{"formula": "partially F-terminated AlN(0001) (three F to every four top Al atoms)", "case": "surface Al atom (bonded to 3 N, and to C of the adsorbate; 1.7 Å below the adsorbate-free surface's top heavy atom; one of 2 alike) beside intact adsorbed AlMe3, at a coverage of 1.00/nm²", "xc": "r²SCAN on r²SCAN+rVV10 geometries", "remark": "the slab has an unscreened polarization field; a bond of the surface opens", "ground-state Bader charge of Al [e]": 2.38, "final-state Bader charge of Al, including the core-hole charge [e]": 2.58}
{"formula": "uncovered (111) face of aluminum", "case": "surface Al atom (bonded to 9 Al, and to O of the adsorbate; 0.3 Å above the adsorbate-free surface's top heavy atom) beside intact adsorbed iPrOH, at a coverage of 0.91/nm²", "xc": "r²SCAN on r²SCAN+rVV10 geometries", "ground-state Bader charge of Al [e]": 0.56, "final-state Bader charge of Al, including the core-hole charge [e]": -0.69}
{"formula": "clean a-Al2O3 slab", "case": "surface Al atom (bonded to 3 O, and to Cl of the adsorbate; 0.1 Å below the adsorbate-free surface's top heavy atom) beside reacted SiH2Cl2 (split into ClH2Si (on O) and Cl (on Al)), at a coverage of 0.90/nm²", "xc": "r²SCAN on r²SCAN+rVV10 geometries", "remark": "one small patch, and a learned potential made the glass; other products may be lower", "ground-state Bader charge of Al [e]": 2.46, "final-state Bader charge of Al, including the core-hole charge [e]": 2.87}